{"compound": "NiSi2", "system": "(331) surface, fluorite structure, unreconstructed, terrace ending in a whole Si-Ni-Si layer, vicinal to (111), third lowest-energy edge termination in PBEsol at midway chemical potentials, whose least coordinated atom is Si with 4 neighbours, with 1 more Si atom per period than the crystal and its terraces would have", "method": "RPBE on rescaled PBEsol geometries", "remark": "not checked against measurements", "work function [eV]": 4.79}
{"compound": "surface reaction RuHCl3(ads) + H(ads) → RuCl3(ads) + H2(ads) on Ru(0001)", "method": "optB88-vdW//rev-vdW-DF2", "remark": "this method puts whole depositions too far uphill", "reaction energy (each species adsorbed separately) [eV]": 0.87}
{"compound": "amorphous In-Zn oxide (In:Zn = 5:1)", "system": "In atom (bonded to 6 O; 3.92 Å from the defect) at an O vacancy holding one H (charge -1; as H on metal; the missing O was bonded to 3 In; nearest metals In at 1.9 Å, In at 2.0 Å, In at 2.4 Å, In at 2.7 Å and Zn at 4.0 Å)", "method": "r2SCAN", "remark": "such values missed their lab check, which had only other elements; a learned potential made the glass; the structure isn't a minimum in HSE06; it may ionize in a larger cell; metals trap two of the electrons, and in HSE06 such forms are almost never as stable as charge +1", "quadrupole coupling C_Q of ¹¹⁵In [MHz]": 139, "field-gradient asymmetry η": 0.08}
{"compound": "the gas-phase dissociative electron attachment e⁻ + B2(OH)4 → B(OH)2⁻ + B(OH)2", "system": "parent molecule: tetrahydroxydiboron", "method": "CCSD(T)//ωB97X-D3(BJ)", "remark": "not checked against measurements", "thermochemical threshold energy at 0 K [eV]": 3.83}
{"compound": "amorphous HfO2 with 6.7×10¹⁴ OH/cm²", "system": "reaction HfCl4 → HfCl3* + Cl* at a full inhibitor layer of benzenethiol (bound by PhSH + OH* → C6H5S* + H2O; 4.2 per nm²), lateral cell area 1.19 nm², under 10 Pa of gas", "method": "transition-state theory on rev-vdW-DF2//r2SCAN+rVV10", "remark": "not checked against measurements; one patch of a glass that a learned potential made; with estimated vibrations", "log10 of the rate constant of the reaction from the adsorbed state in s⁻¹ (250 °C)": 3.5}
{"compound": "monoclinic HfO2(010) between TiN(001) electrodes with 3.7 more O per nm²", "system": "mean line of the regular Hf atoms 3 to 5.5 Å from the metal in the monoclinic HfO2(010) in a stack", "method": "PBEsol ΔSCF on r2SCAN geometries", "remark": "one small model of the interface; the oxide's binding energies are probably too high", "difference of the Hf 4f binding energy from that of gaseous HfF4 (the solid's counted from the Fermi level, and the gas's from the vacuum level) [eV]": -8.42}
{"compound": "amorphous In-Ga-Zn oxide (In:Ga:Zn = 1:3:6)", "system": "O atom (neighbours Ga at 1.84 Å (which has 4 O), Zn at 1.94 Å (5 O), Zn at 2.31 Å (5 O), In at 2.34 Å (6 O)), defect-free, quenched sample 1, 1 eV broadening, energy scale calibrated to ZnO's measured peak", "method": "LAK with a full core hole on r2SCAN geometries", "remark": "not checked against measurements; a learned potential made the glass", "peak cross-section of the O K-edge absorption (1st of 5 peaks) [Mb]": 0.97, "peak cross-section of the O K-edge absorption (2nd of 5 peaks) [Mb]": 0.85, "peak cross-section of the O K-edge absorption (3rd of 5 peaks) [Mb]": 0.66, "peak cross-section of the O K-edge absorption (4th of 5 peaks) [Mb]": 0.64, "peak cross-section of the O K-edge absorption (5th of 5 peaks) [Mb]": 0.47}
{"compound": "Si(100)-(2×1), with one OH and one H on each dimer, and every OH on the same side of the row", "system": "C atom (in C5H8O2; bonded to 2 C and O) of reacted acetylacetone (enol) (inserted into a surface Si-Si bond), coverage 0.85 per nm²", "method": "r2SCAN ΔSCF on r2SCAN+rVV10 geometries", "remark": "not checked against measurements; other products may be lower", "core-level C 1s binding-energy shift (relative to C bonded to O and 2 C in gaseous Hacac, 1.31, 1.38 and 1.49 Å from its heavy neighbours) [eV]": -2.23, "initial-state part of the C 1s shift (relative to C bonded to O and 2 C in gaseous Hacac, 1.31, 1.38 and 1.49 Å from its heavy neighbours) [eV]": -0.56, "final-state (screening) part of the C 1s shift (relative to C bonded to O and 2 C in gaseous Hacac, 1.31, 1.38 and 1.49 Å from its heavy neighbours) [eV]": -1.67}
{"compound": "amorphous InGaZnO4 of low density (5.53 g/cm³)", "system": "24 Zn atoms, defect-free, quenched sample 8", "method": "r2SCAN", "remark": "such values missed their lab check; a learned potential made the glass", "mean size of the quadrupole coupling C_Q of ⁶⁷Zn (over all) [MHz]": 23.3, "mean size of the quadrupole coupling C_Q of ⁶⁷Zn (over the 20 bonded to 4 O) [MHz]": 23.4, "mean size of the quadrupole coupling C_Q of ⁶⁷Zn (over the 3 bonded to 5 O) [MHz]": 14.9}
{"compound": "gaseous Sn(tBu)(NMe2)", "system": "name: (tert-butyl)(dimethylamido)tin", "method": "binary-encounter-Bethe (BEB) theory on Hartree-Fock orbitals with an ωB97M-V threshold", "remark": "not checked against measurements", "electron-impact ionization rate coefficient (Maxwellian electrons, kT = 2 eV) [m³/s]": 1.2e-15, "electron-impact ionization rate coefficient (Maxwellian electrons, kT = 3 eV) [m³/s]": 7e-15, "electron-impact ionization rate coefficient (Maxwellian electrons, kT = 5 eV) [m³/s]": 3.7e-14, "electron-impact ionization rate coefficient (Maxwellian electrons, kT = 10 eV) [m³/s]": 1.7e-13}
{"compound": "free-standing Hf0.5Zr0.5O2 slab (parent phase: polar orthorhombic Pca21, orientation: (001), cation layers: 6)", "system": "polarization along c, alternating Hf and Zr planes, 1 F⁻ adsorbed on the positive surface and as many H⁺ on the negative surface per 26 Å² cell", "method": "one-shot HSE06 on r2SCAN+rVV10 orbitals and geometries", "remark": "not checked against measurements; sensitive to the arrangement of H; the k-mesh can miss a band edge", "ionisation energy (polarization's positive face) [eV]": 7.13, "ionisation energy (polarization's negative face) [eV]": 7.14, "electron affinity (polarization's positive face) [eV]": 2.21, "electron affinity (polarization's negative face) [eV]": 2.22, "calculated band gap (counting any surface states) [eV]": 4.93}
{"compound": "polar orthorhombic (Pca21) Hf0.5Zr0.5O2 with Ge on 3.12% of the cation sites", "system": "stress-free, one quasi-random Zr16Hf15GeO64 cell", "method": "r2SCAN+rVV10", "remark": "not checked against measurements", "lattice constant a [Å]": 5.260, "lattice constant b [Å]": 5.030, "lattice constant c [Å]": 5.058}
{"compound": "pristine (100) facet of Cu", "system": "ordered monolayer of the carboxylic acid C11H5F17O2 (R-COOH → RCOO* + ½ H2, R = 1H,1H,2H,2H-perfluorodecyl), molecular coverage 3.16 nm⁻², 1 per periodic cell", "method": "BEEF-vdW on rev-vdW-DF2 geometries", "remark": "this kind of calculation missed its lab check; such changes were mostly too negative", "change in work function on coating [eV]": 0.77}
{"compound": "amorphous In-Ga-Zn oxide (In:Ga:Zn = 3:1:2)", "system": "O atom (bonded to 1 In and 2 Ga; 2.91 Å from the defect) at an O vacancy (charge 0; the missing O was bonded to 1 In, 1 Ga and 2 Zn; nearest metals Ga at 1.7 Å, Zn at 1.8 Å, Zn at 1.9 Å, In at 2.6 Å and Ga at 3.3 Å)", "method": "HSE06 on r2SCAN geometries", "remark": "such values missed their lab check; a learned potential made the glass", "quadrupole coupling C_Q of ¹⁷O [MHz]": 5.07}
{"compound": "a free-standing (100) film of 8 cation layers cut from tetragonal (P42/nmc) ZrO2", "system": "indexed on a 3.6 × 3.6 × 5.2 Å cell, with 1 NH3 taken up on each face per 37 Å² cell", "method": "r2SCAN on r2SCAN+rVV10 geometries", "remark": "not checked against measurements; it may have no barrier to the lower form; sensitive to the arrangement of H; only metastable", "magnitude of the difference between its faces' vacuum levels [eV]": 0.95}
{"compound": "gaseous InCl(OH)2⁺", "system": "doublet, cation of: chlorodihydroxoindium", "method": "ωB97X-D3(BJ)", "lowest Hirshfeld spin population on one hydroxo ligand": 0.00, "highest Hirshfeld spin population on one hydroxo ligand": 0.98}
{"compound": "decomposition of surface-bound AlF3 to surface-bound AlF2 and fluorine adatom on Ir(111)", "method": "rev-vdW-DF2", "Al-F distance in the transition state (breaking bond) [Å]": 2.88, "magnitude of the transition state's imaginary frequency (rigid slab) [cm-1]": 95, "net Bader charge on the adsorbate in the transition state [e]": 0.08, "zero-point correction to the forward barrier [eV]": -0.02}
{"compound": "gaseous GeClI", "system": "name: chloroiodogermylene", "method": "CCSD(T)//ωB97X-D3(BJ)", "remark": "not checked against measurements", "adiabatic ionization energy [eV]": 9.43, "adiabatic electron affinity [eV]": 1.69}
{"compound": "CoCl2(10-14) surface", "system": "reaction Co(CH3)* + Cl* + CH4(g) → Co(CH3)2* + HCl(g) at a top Co atom (originally bonded to 5 Cl), in-plane supercell area: 1.49 nm2", "method": "rev-vdW-DF2//r2SCAN+rVV10", "remark": "not checked against measurements; another spin state is close in energy; its electronic state is in doubt", "reaction energy of the ligand's uptake [eV]": 0.89}
{"compound": "[WO(C4H4O6)(OH)2(H2O)](aq)", "system": "octahedral, singlet, ligand bound by 1 alcohol O and 1 carboxyl O, protonated at alcohol O and carboxyl O; ligand, in any protonation state: L-tartrate", "method": "ωB97M-V/SMD//B3LYP-D4 with 12 explicit outer waters", "total intrinsic atomic orbital charge on the outer waters [e]": 0.26}
{"compound": "V_O with added N near the a-Al2O3/a-InGaZn4O7 interface", "system": "distance from interface 1 into the amorphous Al2O3: 0.2 Å", "method": "r2SCAN", "remark": "one site in one model; not checked against measurements", "binding energy (positive if bound) relative to a free N atom (charge 0 before and after) [eV]": 5.00}
{"compound": "(110)//(0001) interphase boundary between BCC Mo and C40-structured TaSi2", "system": "stack given from the bottom upwards, 11:4 matched surface cells, coherency strain up to 2.2%, azimuthal misorientation 11° between successive crystals' close-packed rows", "method": "RPBE", "remark": "the same calculation in r2SCAN missed its lab check; an idealized interface", "work of adhesion (between the lower Mo and the upper TaSi2) [J/m²]": 3.82}
{"compound": "free-standing ZrO2 slab (parent phase: polar orthorhombic Pca21, orientation: (100), cation layers: 6)", "system": "polar axis c, 1×2 cell, bare, doped with 2 Gd for Zr and 1 O vacancy per 51 Å² cell, dopants in the middle layers", "method": "PBEsol on r2SCAN+rVV10 geometries", "remark": "not checked against measurements; the doped film is only metastable", "solution energy (taking up bixbyite Gd2O3 and giving off monoclinic ZrO2) [eV per Gd]": 0.555, "magnitude of the change on doping in the vacuum-level step [eV]": 0.30}
{"compound": "gas-phase reaction AsH2(SMe) → AsH + MeSH", "method": "r2SCAN-D4//PBE0-D3(BJ)", "remark": "not checked against measurements", "reaction enthalpy at 298 K [kJ/mol]": 173.3}